Formula  Symmetry  Method  Computed maximum bandgap in the neighbourhood of the Fermi energy [eV]  Computed gap between the highest occupied and lowest unoccupied levels [eV]
BeCd2SeTe2  Imm2, orthorhombic  DFT-HSE06  1.781  1.781